Calculated properties

With DFT-PBEsol, we obtain for WC-type ZrS in P-6m2 (remark: doubtful: it includes the strain energy of another functional's geometry) a formation enthalpy of -1.79 eV/atom.